GGA-PBEsol run on Rb2AuBr (R-3m) finished: lowest optical-branch frequency at the BZ center (negative for an imaginary mode) = 46.97 cm-1, ⟨ε∞⟩ = 3.191, mean long-wavelength refractive index = 1.786, signed birefringence (nε − nω) = -0.037